IrNi4 (space group I4/m), (101) slab, 9.0 Å thin film by r²SCAN → electronic DOS in a window of about ±0.2 eV centered on the Fermi energy 1.134 states/eV per atom, spin polarization near the Fermi level -58.80 %, maximum atom-resolved spin moment 0.917 Bohr magnetons
BaCaPt2Ga2 (space group P-3m1), (11-20) surface, 8.8 Å film by vdW-DF → electronic DOS in a window of about ±0.2 eV centered on the Fermi energy 0.533 states/eV per atom
NbPd4 (space group I4/m) by LDA → electronic DOS in a window of about ±0.2 eV centered on the Fermi energy 0.795 states/eV per atom
Ca2Ni2Zn (space group Immm), (100) surface, 4.1 Å film by r²SCAN → electronic DOS in a window of about ±0.2 eV centered on the Fermi energy 0.530 states/eV per atom
W2Fe3Si (space group P6_3/mmc), (10-10) slab, 12.2 Å thin film by r²SCAN → electronic DOS in a window of about ±0.2 eV centered on the Fermi energy 0.645 states/eV per atom, spin polarization near the Fermi level -7.32 %, maximum atom-resolved spin moment 3.149 Bohr magnetons
Nb4NiP (space group P4/mcc), (101) slab, 5.8 Å thin film by HSE06 → electronic DOS in a window of about ±0.2 eV centered on the Fermi energy 0.773 states/eV per atom
Ti5Sb3, (101) film, about 7 Å thick, with Nb for the outermost Ti by PBEsol → electronic DOS in a window of about ±0.2 eV centered on the Fermi energy 0.961 states/eV per atom
Y4ScAu5 (space group P4/mmm), (110) surface, 9.9 Å film by HSE06 (remark: doubtful) → electronic DOS in a window of about ±0.2 eV centered on the Fermi energy 0.783 states/eV per atom
EuHg (space group Pm-3m), (110) slab, 8.1 Å thin film by HISS (remark: doubtful) → electronic DOS in a window of about ±0.2 eV centered on the Fermi energy 0.696 states/eV per atom
Hf2NbAg (space group P4/mmm) by PBEsol → electronic DOS in a window of about ±0.2 eV centered on the Fermi energy 0.956 states/eV per atom, average Fermi velocity 3.746 10⁵ m/s, Voigt–Reuss–Hill shear modulus 30.09 GPa, VRH-averaged elastic modulus E 83.74 GPa, c11 152.5 GPa, c12 143.8 GPa
Ti3Nb2 (space group I4/mmm), (001) slab, 14.5 Å thin film by r²SCAN → electronic DOS in a window of about ±0.2 eV centered on the Fermi energy 1.687 states/eV per atom
CaPt2GaSi (space group P4/nmm), (100) slab, 6.2 Å thin film by TM → electronic DOS in a window of about ±0.2 eV centered on the Fermi energy 0.441 states/eV per atom